First-principles data

Compound	Case	Theory	Remark	Result
zircon-type HfSiO4	vacant Si site, charge +1, spin 3/2, about Cs symmetry, nucleus: O with 1 Si at 1.63 Å and 2 Hf at 2.15 to 2.31 Å, 2.19 Å from the atom with the most spin	r2SCAN on HSE06 geometries	this charge is never the stable one; a lower, rearranged state exists; the state is in doubt; the ground state is unsure; the sign means little, as η is near 1	quadrupole coupling eQVzz/h of ¹⁷O -3.85 MHz
gas-phase dissociative ionization e⁻ + Co(C2Me2)(CO)(NO) → Co(CO)(NO)⁺ + MeC≡CMe + 2 e⁻	C2Me2: 2-butyne	r2SCAN-D4//ωB97X-D3(BJ)	not checked against measurements	thermochemical threshold energy at 0 K 9.99 eV